PBE0-D3(BJ) gives the gas-phase reaction SbH2(OiPr) → SbH2 + OiPr a Sb-O bond length to the leaving ligand in the reactant of 1.957 Å, a sum of Wiberg-Mayer bond orders to the leaving ligand of 0.78, an inverse compliance constant of the breaking bond of 317 N/m, a QTAIM charge of the leaving ligand in the reactant of -0.62 e and an electronic dissociation energy to unrelaxed fragments of 278 kJ/mol.